amorphous InGaZnO4 (cooled at 3 K/ps), O atom (bonded to 1 In and 2 Ga; 2.70 Å from the defect) at interstitial H (charge -1; as a hydroxyl; nearest metals Ga at 2.3 Å, Zn at 2.5 Å, Zn at 2.6 Å, In at 3.0 Å and Zn at 3.1 Å) by LAK on r²SCAN geometries (remark: such values missed their lab check; a learned potential made the glass; it may ionize in a larger cell; metals trap two of the electrons, and in HSE06 such forms are almost never as stable as charge +1) → ¹⁷O NMR quadrupolar coupling parameter C_Q 5.48 MHz
a-InGaZnO (In:Ga:Zn = 5:1:3), O atom (neighbours In at 2.08 Å (which has 5 O), In at 2.16 Å (6 O), In at 2.19 Å (5 O), In at 2.33 Å (6 O); 2.54 Å from the defect) at an O vacancy (charge 0; the missing O was bonded to 3 In and 1 Zn; nearest metals Zn at 1.6 Å, In at 2.0 Å, In at 2.2 Å, In at 2.4 Å and In at 3.6 Å) by HSE06 on r²SCAN geometries (remark: such values missed their lab check; a learned potential made the glass; it may ionize in a larger cell; the sign means little, as η is near 1) → ¹⁷O NMR quadrupolar coupling parameter C_Q 2.60 MHz, η_Q 1
amorphous In-Ga-Zn oxide (In:Ga:Zn = 4:2:3), O atom (bonded to 2 In, 1 Ga and 1 Zn at 1.94 to 2.20 Å), defect-free, quenched sample 3 by HSE06 on r²SCAN geometries (remark: such values missed their lab check; a learned potential made the glass) → ¹⁷O NMR quadrupolar coupling parameter C_Q -3.28 MHz
a-InGaZnO (In:Ga:Zn = 2:1:2), O atom (bonded to 2 In and 1 Ga; 2.69 Å from the defect) at interstitial H (charge -1; as H on metal; nearest metals Ga at 1.6 Å, Ga at 2.1 Å, Zn at 2.9 Å, Ga at 3.2 Å and Ga at 3.2 Å) by DFT-r2SCAN (remark: such values missed their lab check; a learned potential made the glass; usually not the lowest form at this charge) → ¹⁷O NMR quadrupolar coupling parameter C_Q 5.66 MHz, η_Q 0.18
a-InGaZnO (In:Ga:Zn = 2:1:1), O atom (bonded to 1 In and 2 Ga; 3.27 Å from the defect) at an O vacancy holding one H (charge +1; as H on metal; the missing O was bonded to 1 In and 2 Ga; nearest metals Ga at 1.8 Å, In at 2.0 Å, Ga at 2.7 Å, Zn at 3.2 Å and In at 3.3 Å) by HSE06 on r²SCAN geometries (remark: such values missed their lab check; a learned potential made the glass; the sign means little, as η is near 1) → ¹⁷O NMR quadrupolar coupling parameter C_Q -5.37 MHz
a-InGaZnO (In:Ga:Zn = 3:1:1), O atom (bonded to 4 In at 2.09 to 2.40 Å), sample 4, generated by quenching, no defect introduced by LAK on r²SCAN geometries (remark: such values missed their lab check; a learned potential made the glass) → ¹⁷O NMR quadrupolar coupling parameter C_Q 2.41 MHz
In2O3 (amorphous), O atom (bonded to 4 In; 3.96 Å from the defect) at interstitial H (charge +1; as a hydroxyl; nearest metals In at 2.6 Å, In at 2.6 Å, In at 2.7 Å, In at 3.1 Å and In at 3.3 Å) by HSE06 on r²SCAN geometries (remark: such values missed their lab check; a learned potential made the glass) → ¹⁷O NMR quadrupolar coupling parameter C_Q 2.73 MHz
a-InZnO (In:Zn = 1:2), O atom (bonded to 2 In and 2 Zn; 3.80 Å from the defect) at interstitial H (charge +1; as a hydroxyl; nearest metals Zn at 2.4 Å, Zn at 2.6 Å, Zn at 2.6 Å, In at 2.7 Å and In at 2.8 Å) by DFT-r2SCAN (remark: such values missed their lab check; a learned potential made the glass) → ¹⁷O NMR quadrupolar coupling parameter C_Q -3.73 MHz, η_Q 0.69
a-InGaZnO (In:Ga:Zn = 1:3:6), O atom (bonded to 3 Zn at 1.83 to 1.96 Å), sample 1, generated by quenching, no defect introduced by r²SCAN with semicore states (remark: such values missed their lab check; a learned potential made the glass) → ¹⁷O NMR quadrupolar coupling parameter C_Q 4.36 MHz
a-GaZnO (Ga:Zn = 1:5), O atom (bonded to 1 Ga and 3 Zn; 2.95 Å from the defect) at an O vacancy (charge 0; the missing O was bonded to 2 Ga and 1 Zn; nearest metals Ga at 1.4 Å, Ga at 1.6 Å, Zn at 1.7 Å, Zn at 3.3 Å and Zn at 3.4 Å) by DFT-r2SCAN (remark: such values missed their lab check; a learned potential made the glass) → ¹⁷O NMR quadrupolar coupling parameter C_Q -3.21 MHz, η_Q 0.60
a-InGaZnO (In:Ga:Zn = 10:1:1), O atom (bonded to 4 In; 3.34 Å from the defect) at interstitial H (charge -1; as H on metal; nearest metals In at 1.8 Å, In at 2.1 Å, In at 2.8 Å, In at 2.8 Å and In at 2.8 Å) by DFT-r2SCAN (remark: such values missed their lab check; a learned potential made the glass; usually not the lowest form at this charge) → ¹⁷O NMR quadrupolar coupling parameter C_Q 0.99 MHz, η_Q 0.39
a-InGaZnO (In:Ga:Zn = 5:1:6), O atom (bonded to 3 In and 1 Zn at 2.12 to 2.19 Å), sample 2, generated by quenching, no defect introduced by LAK on r²SCAN geometries (remark: such values missed their lab check; a learned potential made the glass; the sign means little, as η is near 1) → ¹⁷O NMR quadrupolar coupling parameter C_Q -3.23 MHz